Computed values

PdRhRu₁₂ in P2/m by MACE-MPA-0 (machine-learned potential) → E_f 0.13 eV atom⁻¹
LaPt in Cmcm by PBEsol → cell volume per atom 24.3 A^3/atom
Ag₃NO₃Se in R3c, Ge replacing N (GeN), 1/4 substitution by PBEsol → substitution energy E_sub -0.40 eV
Zr4FeGa in P4/mcc, (110) surface, 9.1 Å film by HISS (remark: doubtful: it includes the strain energy of another functional's geometry) → surface formation energy 1.54 J m-2